Simulation summary

compound  symmetry  case  method  isotropic part of the nitrogen-14 hyperfine tensor [MHz]  ¹⁴N anisotropic hyperfine constant b (A∥ = a + 2b) [MHz]  e²Qq/h (¹⁴N) [MHz]  net unpaired spin inside the atomic Voronoi polyhedron [electrons]
wurtzite AlN  P63mc  B on Al's site next to Li on Al's site, charge -1, spin 1/2, about C1 symmetry, nucleus: N with 1 B at 1.60 Å and 2 Al at 1.95 to 1.96 Å, with the most spin  PBEsol on HSE06 geometries  18.1  29.9  3.73  0.635
gallium mononitride  -  Mn–Ca defect pair (Mn_Ga–Ca_Ga), charge +1, spin 1, about Cs symmetry, nucleus: N with 1 Mn at 1.82 Å and 3 Ga at 2.02 to 2.03 Å, 1.82 Å from the atom with the most spin, mean of 2 alike  PBEsol on HSE06 geometries  -1.49  -1.23  0.67  0.018